Calculated properties

MgZn2Se2Te (Imm2, orthorhombic) was studied in optB88-vdW+U, where its volume equals 26 Å³ per atom.
SnGe5 (Imm2, orthorhombic) (biaxially strained by +3% in the (010) plane) was studied in HSEsol, where its volume equals 25 Å³ per atom.